Compound & Space group & Theory & γ_surf [J/m^2] \\
\hline
Tl4ThTe4(10-1) surface & No. 12 & r2SCAN & 0.1 \\